Simulation summary

At the harmonic transition-state theory on RPBE//rev-vdW-DF2 level, HfF* + H* → Hf* + HF* on Si-terminated HfSi(210) (axes b < c < a) shows a log10 of the backward rate constant in s⁻¹ (300 °C, per site at unit coverages) of 10.8.

At the harmonic transition-state theory on RPBE//rev-vdW-DF2 level, the reaction Si3H8* → SiH3SiHSiH3* + H* on Si-terminated Mo3Si(110) precovered with 14.8 F per nm² (1.35 nm² cell) (remark: the surface itself rearranges; the layer rearranges into a lower form than its reference; counts from the reactant's rearranged layer; may include a further rebuilding of the surface) shows a log10 of the backward rate constant in s⁻¹ (300 °C, per site at unit coverages) of 3.8.

At the harmonic transition-state theory on rev-vdW-DF2 level, HI* dissociation into H* and I* on O-precovered, Si-terminated tetragonal WSi2(112) (14.5 O/nm²) (surface cell area 1.24 nm²) (remark: this method missed its lab check on clean surfaces' barriers; the surface itself rearranges; the layer rearranges into a lower form than its reference; the layer has a lower arrangement that the search missed; the barrier may be too high, as the path starts above the reactants' lowest state; the layer rearranges into a higher form than its reference, and a lower one may exist; may include a further rebuilding of the surface) shows a log10 of the backward rate constant in s⁻¹ (300 °C, per site at unit coverages) of -10.0.

According to harmonic transition-state theory on rev-vdW-DF2, the surface step WF6* + Zn* → WF5* + ZnF* on the (110) face of tungsten (remark: this method missed its lab check on barriers; only an estimate, as no saddle converged; further bonds break past the saddle) has a log10 of the backward rate constant in s⁻¹ (300 °C, per site at unit coverages) of -3.2.

According to harmonic transition-state theory on rev-vdW-DF2, dissociation of adsorbed Al(CH3CH(CH2)CH3)(CH3) into adsorbed Al(CH3) and adsorbed CH3CH(CH2)CH3 on Al-terminated D023-ZrAl3(110) (remark: this method missed its lab check on barriers; no saddle, as the path falls straight to the products) has a log10 of the backward rate constant in s⁻¹ (300 °C, per site at unit coverages) of 10.6.

According to harmonic transition-state theory on r²SCAN+rVV10//rev-vdW-DF2, the reaction Ni(CH3N(CH2)CH2CH(CH3)O)(dmap)* → Ni(dmap)* + CH3N(CH2)CH2CH(CH3)O* on Ni(111) (dmap: 1-dimethylamino-2-propoxide) (remark: the same calculation in rev-vdW-DF2 missed its lab check on barriers; the barrier may be too low, as DFT didn't follow the whole path) has a log10 of the backward rate constant in s⁻¹ (300 °C, per site at unit coverages) of 6.8.

According to harmonic transition-state theory on rev-vdW-DF2, the reaction Ru(dmpd)2* → Ru(CH3C(CH2)CC(CH2)CH3)(dmpd)* + H* on Ru(10-11) (dmpd: 2,4-dimethylpentadienyl) (remark: this method missed its lab check on barriers; close to its periodic image, so may depend on the cell's size; the barrier may be far too high, as the path may not begin at the reactant's lowest pose) has a log10 of the backward rate constant in s⁻¹ (300 °C, per site at unit coverages) of -25.7.

At the harmonic transition-state theory on r²SCAN+rVV10//rev-vdW-DF2 level, the reaction Al(CH3)3F* → Al(CH3)3* + F* on Pt(111) (remark: the same calculation in rev-vdW-DF2 missed its lab check on barriers; a bond is so stretched that an adsorbate may be little more than its pieces; a lower minimum than the products' lies just after the saddle) shows a log10 of the backward rate constant in s⁻¹ (300 °C, per site at unit coverages) of 12.1.

At the harmonic transition-state theory on RPBE//rev-vdW-DF2 level, CoCl2(ad) → CoCl(ad) + Cl(ad) on Co/Si-terminated CoSi(100) precovered with 13.7 × 10¹⁴ Si atoms/cm² (surface cell area 1.17 nm²) (remark: the surface itself rearranges; the layer rearranges into a higher form than its reference, and a lower one may exist; the saddle has no imaginary mode on a rigid slab) shows a log10 of the backward rate constant in s⁻¹ (300 °C, per site at unit coverages) of 2.6.

At the harmonic transition-state theory on rev-vdW-DF2 level, the reaction MoO(OH)I2* → MoOI2* + OH* on Mo(111) (remark: this method missed its lab check on barriers; a bond is so stretched that an adsorbate may be little more than its pieces) shows a log10 of the backward rate constant in s⁻¹ (300 °C, per site at unit coverages) of 11.3.

At the harmonic transition-state theory on RPBE//rev-vdW-DF2 level, the reaction Ir(C2H4)2(Cp)* → Ir(C2H4)(Cp)* + C2H4* on Si-terminated IrSi(011) (axes b < a < c) (remark: the saddle has no imaginary mode on a rigid slab) shows a log10 of the backward rate constant in s⁻¹ (300 °C, per site at unit coverages) of -0.1 and a log10 of the reaction probability per collision from the gas (300 °C) of -10.5.

At the harmonic transition-state theory on RPBE//rev-vdW-DF2 level, the TaN(10-11) surface reaction Ta(NH)I4* → Ta(NH)I3* + I* (ε phase, N-terminated slab) (remark: a pose with a barely broken bond is lower) shows a log10 of the backward rate constant in s⁻¹ (300 °C, per site at unit coverages) of 5.6.